First-principles data

Compound & System & Method & Remark & Arrhenius Ea of the reaction from the adsorbed state at 250 °C [eV] & log10 k_fwd (k_fwd in s⁻¹, adsorbed reactant) at 250 °C & log10 of the backward rate constant (s⁻¹) at 250 °C & log10 of the reactive sticking coefficient at 250 °C \\
\hline
amorphous SiO2 with 4.1 OH per nm² & reaction O-H* + RuCpEt(CO)2 → O-Ru(C5H5)(CO)2* + C2H6 (RuCpEt(CO)2 = dicarbonyl(cyclopentadienyl)(ethyl)ruthenium), 1.45 nm² cell, gas at 10 Pa & transition-state theory on ωB97M-V//r²SCAN+rVV10 & r2SCAN+rVV10 missed its lab check on sticking probabilities; an approximate top, which may be no true saddle; one patch of a glass that a learned potential made; the slab has a lower form & 0.96 & 4.8 & -3.8 & -5.6 \\